According to Stillinger-Weber (force field), Cd3Zn2Te5 (space group I-4m2) (remark: without LO-TO splitting) has a maximum zone-center phonon frequency (no LO-TO splitting) of 259 cm-1. At the r²SCAN+rVV10 level, CdP2 (space group P-3m1) shows an electronic DOS in a window of about ±0.2 eV centered on the Fermi energy of 0.148 states/eV per atom and an average band velocity magnitude at E_F of 6.267 10⁵ m/s. At the vdW-DF-cx level, BaAlSiN3 (space group P21) (remark: doubtful: it includes the strain energy of another functional's geometry) shows an E_form of -1.4 eV per atom. According to r2SCAN, Cs2HgGeSe4 (space group I-42m) (remark: doubtful) has an electron band mass of 0.53 m_0.